GaEu3Na3Sb4 [P63mc, no. 186] by r2SCAN+rVV10 => modulus of the Eu atomic spin moment with SO coupling 6.86 Bohr magnetons, net spin moment μS from a spin-orbit calculation 20.90 μB per formula unit
C24H16Cu4N30 [P-1] by r2SCAN+rVV10 => saturation magnetization 0.059 T
EuCs3F7 [Cm, no. 8] by r2SCAN shifted to the HSE06 gap => calculated blueshift of the absorption onset from the bandgap 0.02 eV, photon energy at which the direct absorption coefficient reaches 10 μm⁻¹ 1.36 eV, direct optical absorption coefficient α at λ = 589 nm 2.1 per μm, photovoltaic efficiency limit of a 0.5 μm film from direct optical transitions 24.7 %
UNiSrSe3 [Cmcm, no. 63] by HSE06 => calculated band gap 0.97 eV
NiV3Nb2 [R-3m, no. 166] by r2SCAN => average net Bader charge per Nb atom 0.53 e, average net Bader charge per V atom 0.09 e, average net Bader charge per Ni atom -1.34 e
CaPd4In [F-43m] by r2SCAN => average net Bader charge per Ca atom 1.39 e, average net Bader charge per Pd atom -0.46 e, average net Bader charge per In atom 0.46 e
Sc2MnCoO6 [P21/c, no. 14] by r2SCAN+U => abs(CQ) for Mn 17.6 MHz, Mn NQR frequency ν_NQR (highest line) 5.21 MHz, Vzz at the Sc nucleus -4.62 ×10²¹ V/m², Sc-site field-gradient asymmetry parameter 0.99, abs(CQ) for Sc 24.6 MHz, Sc NQR frequency ν_NQR (highest line) 4.71 MHz
PaCa2Rb3Se6 [C2/m, no. 12] by r2SCAN+rVV10 => n-type DOS effective mass 24 m0, effective density of states in the conduction band at 300 K 2.9e+21 cm⁻³, energy difference between the first and second conduction bands 0.16 eV, mh 3.8 m0, valence-band density-of-states effective mass 7.1 m0, 300 K effective density of valence-band states NV 4.7e+20 cm⁻³
Ga2Pt2Pd [R-3m, no. 166] by r2SCAN => per-atom electron population of the occupied Pd(4d) states 9.3, DOS-weighted average of E − EF over occupied Pd 4d states -3.43 eV, per-atom electron population of the occupied Pt(5d) states 9.0, DOS-weighted average of E − EF over occupied Pt 5d states -3.52 eV, per-atom electron population of the occupied Ga(4s) states 1.1, DOS-weighted average of E − EF over occupied Ga 4s states -7.51 eV
CsCl-type NaCl by r2SCAN => per-atom electron population of the occupied Cl(3p) states 5.8, band center ε_3p − E_VBM of occupied Cl states -1.44 eV
Zr4IrPt [P4/mcc] by r2SCAN => V/N 20.2 A^3/atom
Zn2Au4CuSr [R-3m, no. 166] by r2SCAN => rigidity modulus 23.2 GPa, Young's modulus 63.7 GPa, Poisson's coefficient ν 0.37, crystallographic density Dx 11.6 g/cm³, bulk modulus 79.6 GPa, Ranganathan–Ostoja-Starzewski anisotropy index 2.6